First-principles data

| compound | space group | theory | result | experiment |
|---|---|---|---|---|
| C7GeSi6 | R3, No. 146 | r2SCAN | D_calc 3.66 g/cc; energy relative to competing phases 54 meV atom⁻¹; cohesive energy (E_coh) 6.29 eV atom⁻¹ | - |
| BeCo23O24 | P1, No. 1 | HSE06 | D_calc 5.20 g/cc; energy relative to competing phases 11 meV atom⁻¹ | - |
| Ga3Ge4Ni4 | R-3m, No. 166 | LDA | D_calc 7.97 g/cc; energy relative to competing phases 21 meV atom⁻¹; N(E_F) 0.28 per eV per atom | - |
| Pd36B7 | C2 | r2SCAN | D_calc 10.85 g/cc; energy relative to competing phases 32 meV atom⁻¹; cohesive energy (E_coh) 4.63 eV atom⁻¹; N(E_F) 0.51 per eV per atom | - |
| B4GeNb4 | Immm, No. 71 | r2SCAN | D_calc 7.61 g/cc; cohesive energy (E_coh) 6.64 eV atom⁻¹; N(E_F) 0.46 per eV per atom | - |
| CsPd2P4 | I4/mmm | r2SCAN | D_calc 5.41 g/cc; energy relative to competing phases 122 meV atom⁻¹; cohesive energy (E_coh) 3.64 eV atom⁻¹; N(E_F) 0.45 per eV per atom | - |
| SrO (strontium oxide) | P-3m1, No. 164 | revTPSS | D_calc 4.98 g/cc | SrO (rock salt, Fm-3m): density = 4.99 g/cm³ (300 K, X-ray density) |
| CsInLa4Te4 | R-3m, No. 166 | r²SCAN+rVV10 | D_calc 5.82 g/cc; energy relative to competing phases 53 meV atom⁻¹; cohesive energy (E_coh) 4.56 eV atom⁻¹; N(E_F) 0.39 per eV per atom | - |